First-principles data

crystal, case, functional, remark, molecular adsorption energy (negative if bound) [eV]
amorphous Al2O3 with 7.2 OH per nm², "tetrakis(dimethylamido)hafnium adsorbed on a full inhibitor layer of (dimethylamino)trimethylsilane (bound by SiMe3(NMe2) + H* → SiC3H9* + C2H7N; 2.7 per nm²), less one molecule per cell,, 1.11 nm² cell", ωB97M-V//r²SCAN+rVV10, not checked against measurements; one patch of a glass that a learned potential made; the slab has a lower form, -1.17